{"formula": "wurtzite mercury telluride", "case": "temperature: 300", "xc": "Boltzmann equation in r²SCAN+rVV10", "mean fractional phonon linewidth at T = 300 K from r²SCAN Boltzmann transport calculations [%]": 14.07}
{"formula": "KSrSbO3", "sg": "P213", "case": "temperature: 300", "xc": "Boltzmann equation in r²SCAN", "mean fractional phonon linewidth at T = 300 K from r²SCAN Boltzmann transport calculations [%]": 21.57}
{"formula": "Mg3VS4", "sg": "Pm-3m", "case": "temperature: 300", "xc": "Boltzmann equation in r²SCAN+rVV10", "mean fractional phonon linewidth at T = 300 K from r²SCAN Boltzmann transport calculations [%]": 1.00, "wave-like tunneling fraction of the lattice thermal conductivity at 300 K from the Boltzmann transport equation with r2SCAN [%]": 2.00}
{"formula": "Be2NiO3", "sg": "P42/mmc", "case": "temperature: 300", "xc": "Boltzmann equation in r²SCAN", "mean fractional phonon linewidth at T = 300 K from r²SCAN Boltzmann transport calculations [%]": 0.22, "wave-like tunneling fraction of the lattice thermal conductivity at 300 K from the Boltzmann transport equation with r2SCAN [%]": 0.26}
{"formula": "CrBO3", "sg": "R-3c", "case": "temperature: 300, grain: 20", "xc": "Boltzmann equation in r²SCAN", "mean fractional phonon linewidth at T = 300 K from r²SCAN Boltzmann transport calculations [%]": 0.58, "wave-like tunneling fraction of the lattice thermal conductivity at 300 K from the Boltzmann transport equation with r2SCAN [%]": 0.79}
{"formula": "copper aluminum oxide", "sg": "Pna2_1", "xc": "Boltzmann equation in r²SCAN", "mean fractional phonon linewidth at T = 300 K from r²SCAN Boltzmann transport calculations [%]": 11.20}
{"formula": "Sr2AgCu2V3O12", "sg": "I4_1/a", "case": "temperature: 300", "xc": "Boltzmann equation in r²SCAN", "mean fractional phonon linewidth at T = 300 K from r²SCAN Boltzmann transport calculations [%]": 4.47, "wave-like tunneling fraction of the lattice thermal conductivity at 300 K from the Boltzmann transport equation with r2SCAN [%]": 60.60}
{"formula": "Si2O(BO3)2", "sg": "Cm", "case": "temperature: 300", "xc": "Boltzmann equation in r²SCAN", "mean fractional phonon linewidth at T = 300 K from r²SCAN Boltzmann transport calculations [%]": 19.85}